trigonal Ba3 In1 O9 Ti2 (P3̄m1, no. 164) was studied in r2SCAN, where its distance between the nearest titanium and oxygen atoms equals 1.90 angstrom, its distance between the nearest indium and oxygen atoms equals 2.15 angstrom and its distance between the nearest barium and oxygen atoms equals 2.86 angstrom.